| crystal | space group | method | calculated bandgap energy [eV] |
|---|---|---|---|
| Y5Bi2 | C2/c | r²SCAN+rVV10 | 0.00 |
| CaZrPd2 | P4/mmm | r2SCAN | 0.00 |
| CaCrGe3 | P63/mmc | r2SCAN | 0.00 |
| vivianite-type Ni3(PO4)2·8H2O | - | HSE06 | 5.64 |
| CuIBr3 | P-1 | HSE06 | 1.15 |
| C4H12CuN8 | P-1 | r²SCAN+rVV10 | 1.29 |
| Ag5Al | Cm | r2SCAN | 0.00 |
| AsCl3 | P212121 | HSE06 | 4.90 |
| RuBi4I2 | I4/m | HSE06 | 1.08 |
| RuSeS | Pmn21 | r2SCAN | 0.88 |
| BiSb (bismuth antimonide) | Imm2 | HSE06 | 0.00 |
| Fr2TlZrOF5 | I4mm | r2SCAN | 4.52 |
| La3InTe6 | Cmc21 | HSE06 | 1.54 |
| YbAl2Ge2 | P-3m1 | HSE06 | 0.00 |
| BaYbCdP2 | Cmc21 | HSE06 | 0.76 |
| KMgHBr2 | P4/mmm | HSE06 | 3.87 |